Pb5S4Se (C2/m), neutral vacancy on the S sublattice (site 1 of 2), 30-atom cell, from the pure elements; PET-OMAD-S (machine-learned potential); formation energy: 2.09 eV
lithium hydroxide, neutral vacancy on the H sublattice in a sheet, 24-atom cell, from the pure elements; MACE-MPA-0+D3(BJ) (machine-learned potential); formation energy: 3.32 eV
GaAlAs2 (P1), neutral Ga on the Al site (site 1 of 2), 36-atom cell, from the pure elements; PET-OMat-S+D3(BJ) (machine-learned potential); formation energy: 0.24 eV
TaMoS3Se (P3m1), neutral Se on the S site (site 2 of 3), 24-atom cell, from the pure elements; PBE+D3(BJ); formation energy: 0.64 eV
Cd2STe (P3m1), neutral H interstitial defect, 36-atom cell, from the pure elements; DFT-LDA; formation energy: 1.19 eV
CdZnSSe (P3m1), neutral Cd on the Zn site (next to 1 S and 3 Se), 32-atom cell, from the pure elements; GGA-PBE (remark: doubtful); formation energy: 0.32 eV
IrPtSi2 (P21/m), neutral C interstitial, 32-atom cell, from the pure elements; PET-OMat-S (machine-learned potential); formation energy: 3.53 eV
LiScS2 (P3m1), neutral vacancy on the Li sublattice (3-fold site), 36-atom cell, from the pure elements; PBE+D3(BJ); formation energy: 3.72 eV
YGe2NbO8 (I-4), neutral Nb self-interstitial, 24-atom cell, from the pure elements; GGA-PBEsol; formation energy: 3.33 eV
Sb4SSe3I4 (Pm), neutral Se on the I site (site 3 of 4), 24-atom cell, from the pure elements; SevenNet-0+D3(BJ) (machine-learned potential); formation energy: 0.98 eV
Fe8CN (Fm-3m), neutral vacancy on the N sublattice, 40-atom cell, from the pure elements; GGA-PBE; formation energy: 0.80 eV
TaMoS2Se2 (P3m1), neutral S-on-Se antisite (next to 3 Ta), 24-atom cell, from the pure elements; optB88-vdW (remark: doubtful: it includes the strain energy of another functional's geometry); formation energy: -0.92 eV
Ga6AlAs7 (Cm), neutral vacancy on the As sublattice (site 6 of 7), 42-atom cell, from the pure elements; SevenNet-l3i5+D3(BJ) (machine-learned potential); formation energy: 2.65 eV
Cu2ZnSnS4 (I-4), neutral Cu vacancy (site 2 of 2), 32-atom cell, from the pure elements; MACE-MPA-0 (machine-learned potential); formation energy: 0.65 eV
purple plague (AuAl2), neutral Al self-interstitial, 24-atom cell, Au-rich; PBE+D3(BJ) (remark: doubtful: it includes the strain energy of another functional's geometry); formation energy: 1.77 eV
rhombohedral AlLaO3, neutral vacancy on the La sublattice, 40-atom cell, from the pure elements; DFT-LDA (remark: doubtful: it includes the strain energy of another functional's geometry); formation energy: 12.90 eV
Lu2TaNbO8 (P2), neutral vacancy on the O sublattice (site 1 of 4), 24-atom cell, from the pure elements; LAK (remark: doubtful: it includes the strain energy of another functional's geometry); formation energy: 6.35 eV
WMoSi4 (Cmmm), neutral Si vacancy (next to 2 Mo, 5 Si and 3 W), 36-atom cell, from the pure elements; r²SCAN; formation energy: 2.88 eV
orthorhombic platinum silicide, neutral vacancy on the Pt sublattice, 32-atom cell, Si-rich; r²SCAN; formation energy: 0.44 eV
matlockite (PbFCl) (P4/nmm), neutral F vacancy, 24-atom cell, from the pure elements; DFT-LDA (remark: doubtful: it includes the strain energy of another functional's geometry); formation energy: 5.34 eV
Sr3P4 (P1), neutral vacancy on the P sublattice (8-fold site), 28-atom cell, P-rich; MACE-MPA-0 (machine-learned potential); formation energy: 1.00 eV
polar orthorhombic zirconium dioxide, neutral vacancy on the Zr sublattice, 24-atom cell, O-rich; MACE-MPA-0+D3(BJ) (machine-learned potential); formation energy: 4.88 eV
SnGeSb2Te5 (Cm), neutral vacancy on the Sb sublattice (site 1 of 2), 36-atom cell, from the pure elements; GGA-PBE; formation energy: 1.02 eV
TaW2N3 (P-6m2), neutral vacancy on the N sublattice (next to 6 W), 24-atom cell, from the pure elements; PET-OMAD-S (machine-learned potential); formation energy: 0.63 eV